Calculated properties

At the HSE06 level, Sn3Te2I2 [C2/m] shows an enthalpy of formation of -0.41 eV per atom.
According to PET-MAD-S 1.6 (machine-learned potential), ZrV₄Mo [F4̄3m] has an enthalpy of formation of 0.03 eV per atom.
According to rVV10, TiSeTe [P3̄m1] (remark: without LO-TO splitting) has a highest optical phonon frequency at Γ of 277 1/cm.
According to HSE06, ZrHfAlC [P-3m1] has a calculated E_gap of 0.00 eV.
According to r2SCAN, Ba₂MgS₃ [Immm] has a ρ of 3.919 g cm⁻³, an average nearest-neighbor distance ⟨dNN⟩ of 2.877 Å, a cell length a of 4.168 Å, a unit cell dimension b of 6.241 Å, a unit-cell edge length c of 12.88 Å and an average Mg-site bond length (6 nearest neighbors) of 2.864 Å.
At the rVV10 level, CaSnSe₂ [P4/mmm] shows a maximum zone-centre vibrational frequency of the computational cell of 171.1 1/cm.
According to HSE06, PbCu2O2 [I41/amd] has an enthalpy of formation of -0.61 eV per atom.
According to rVV10, Mg₃Cd₂ZnO₆ [Amm2] has a hole effective mass mh* harmonically averaged over directions of 2.156 m_0.